- amorphous InGaZnO4, O atom (bonded to 1 Ga and 2 Zn; 2.76 Å from the defect) at interstitial H (charge -1; as a hydroxyl; nearest metals Zn at 2.5 Å, Ga at 2.7 Å, Zn at 2.7 Å, In at 2.8 Å and Zn at 2.8 Å): r2SCAN (remark: such values missed their lab check; a learned potential made the glass; metals trap two of the electrons, and in HSE06 such forms are almost never as stable as charge +1; includes a lasting rearrangement of the glass) ¹⁷O QCC (C_Q) 5.91 MHz, EFG tensor asymmetry 0.64